Computed values

r2SCAN+rVV10 run on SrLaO(OH)Se(0001) surface (#166) finished: semilocal ionisation energy = 2.70 eV, semilocal electron affinity = 0.39 eV
r2SCAN run on Pd8CuAg5Hg2 (#139) finished: formation energy = -0.12 eV/atom